Calculations on Cu3Ag (space group Pmmm, no. 47) with DFT-r2SCAN yield an elastic tensor component C11 of 197 GPa, an elastic tensor component C12 of 136 GPa, an elastic tensor component C13 of 103 GPa, an elastic tensor component C22 of 146 GPa, an elastic tensor component C23 of 140 GPa and an elastic tensor component C33 of 168 GPa. With r2SCAN + SOC, we obtain for LiSbBr6 (space group C2/m) a valence-band spin-splitting energy of 0.00 meV, a valence-band spin-splitting constant of 0.00 eV Å, a CB spin splitting of 0.00 meV and a conduction band spin splitting parameter α_c of 0.00 eV Å. With DFT-r2SCAN, we obtain for Fr3Am(PO4)2 (space group P-3m1) a nearest-neighbour bond length d(P–O) of 1.52 Å, a nearest-neighbour bond length d(Am–O) of 2.36 Å and a nearest-neighbour bond length d(Fr–O) of 3.04 Å. Calculations on LaGaSi (space group P3m1) with DFT-r2SCAN yield a plasma energy of 2.98 eV, a root mean square (RMS) electron velocity on the Fermi surface of 5.77 ×10⁵ m/s, a λ × ρ_0 of 33.0 ×10⁻¹⁶ Ω m², a lowest plasma frequency ω_p of 2.67 eV, an ω_p,max of 3.13 eV and a figure of merit ρλ along the optimal transport axis of 30.9 ×10⁻¹⁶ Ω m². Calculations on Y2Rh2Si3 (space group Cmcm, no. 63) with DFT-r2SCAN yield an elastic tensor component C44 of 82.3 GPa, an elastic tensor component C55 of 82.3 GPa and an elastic tensor component C66 of 75.4 GPa. With DFT-r2SCAN, we obtain for Fe3Ru (space group Pmmn, no. 59) a cell volume per atom of 12.5 A^3/atom. Calculations on Ta3C (space group Pmmn, no. 59) with DFT-r2SCAN yield a lightness in the CIE L*a*b* color space of 77, a CIELAB a* of 1, a CIE 1976 b* coordinate of 1 and a colour coordinate C* (CIELAB) of 1. With DFT-r2SCAN, we obtain for Ni3Zn (space group Cmmm, no. 65) a J_s of 0.37 T and a P(E_F) of -56 %.